Measurements on MgO (Fm-3m) find a band gap of 8.0 eV (probably optical gap). r²SCAN predicts that h-MgO (P63/mmc) has a calculated least direct gap of 4.09 eV.
r²SCAN gives Li$_{3}$Sc$_{2}$HfS$_{6}$ (C2/m) an interband ε2 (0.5 eV) of 0.57, an interband ε2 (0.75 eV) of 0.10, an interband ε2 (1 eV) of 0.03, an interband ε2 (1.25 eV) of 0.02, an interband ε2 (1.5 eV) of 0.04 and an interband ε2 (2 eV) of 0.09.
r2SCAN+U shifted to the HSE06 gap gives SrNiF$_{4}$ (Cmc2$_{1}$) a refractive index at 589 nm (along a) of 1.53, a refractive index at 589 nm (along b) of 1.51 and a refractive index at 589 nm (along c) of 1.52.
HSE06 gives Sr$_{4}$N$_{2}$Te (Cmcm) a calculated band gap of 1.1 eV.
r2SCAN+rVV10 gives C$_{6}$H$_{13}$O$_{3}$P (P2$_{1}$/m) a bulk over shear modulus of 2.19, a longitudinal sound speed of 3.95 km/s, a transverse sound speed of 2.10 km/s, a mean sound speed of 2.35 km/s, a Debye temperature of 348 K and a minimum lattice thermal conductivity of 1.1 W/(m K).
r²SCAN gives Tl$_{2}$Cr$_{2}$TeS$_{6}$ (C2/m) a volume of 24 Å³ per atom.
r²SCAN gives ScCuAs2 (I4/mmm) a unscreened plasma energy of free electrons of 5.26 eV, a least unscreened plasma energy over polarisations of 1.49 eV, a lowest plasmon of 17.62 eV, a sunlight absorbed by an opaque piece of 42 %, a daylight through a 10 nm film of 22 % and a width of hyperbolic range of 0.53 eV.
r²SCAN gives V2O5 (C2/m) a calculated gap slope with log volume of 3.38 eV and a calculated least direct gap slope with log volume of 2.23 eV.
r2SCAN+U shifted to the HSE06 gap predicts that FrFeF3 (C2/m) has a refractive index at long wavelengths of 1.61, an electronic permittivity of 2.59, a refractive index at 589 nm of 1.62, a birefringence at long wavelengths of 0.017, a birefringence at 589 nm of 0.020 and a Abbe number of 60.
r²SCAN predicts that BaLa$_{3}$In$_{2}$ (Pm) has a magnetisation of 0.054 T and a spin polarisation at Fermi level of 41 %.
r²SCAN gives Ca$_{3}$PtIn$_{5}$ (P$\bar{6}$2m) a nearest neighbours (Pt–In) of 2.82 Å, a nearest neighbours (In–In) of 3.08 Å and a nearest neighbours (Ca–Pt) of 3.10 Å.
r²SCAN predicts that SrPd3Ge (Imma) has a states at the Fermi level per eV per atom of its element (Sr 4d) of 0.19, a states at the Fermi level per eV per atom of its element (Pd 4d) of 0.23, a states at the Fermi level per eV per atom of its element (Ge 4s) of 0.033 and a states at the Fermi level per eV per atom of its element (Ge 4p) of 0.66.